Within r2SCAN+rVV10, the reaction N-H* + LaCp3 → N-La(C5H5)2* + CpH (LaCp3 = tris(cyclopentadienyl)lanthanum) on amorphous Si3N4 with 4.3 NH2 and 4.3 NH per nm² (1.16 nm² cell) (remark: its edge-sharing tetrahedra may be unusually reactive; one patch of a glass that a learned potential made; the slab has a lower form) is found to have a La–N bond length of the newly formed bond in the product of 2.38 Å.